{"formula": "ordered Mg0.5Zn0.5O", "sg": "P3m1, #156", "case": "+3% equibiaxial strain in (0001)", "xc": "DFT (PBE)", "energy relative to the unstrained cell [meV/atom]": 12.36, "mean in-plane stress, positive in tension [GPa]": 5.046}
{"formula": "Mg2BaP2", "sg": "P-3m1, #164", "case": "+2.4% equibiaxial strain in (10-10)", "xc": "DFT (PBE)", "energy relative to the unstrained cell [meV/atom]": 9.543, "mean in-plane stress, positive in tension [GPa]": 2.434}
{"formula": "antimony telluride", "sg": "R-3m, #166", "case": "-3% equibiaxial strain in (0001)", "xc": "r2SCAN+rVV10", "energy relative to the unstrained cell [meV/atom]": 15.07, "mean in-plane stress, positive in tension [GPa]": -2.522}
{"formula": "lead metagermanate", "sg": "Pm-3m, #221", "case": "ε = +2% along [001], all other strain components zero", "xc": "SevenNet-0+D3(BJ) (machine-learned potential)", "energy relative to the unstrained cell [meV/atom]": 3.345, "uniaxial stress, positive in tension [GPa]": 4.481}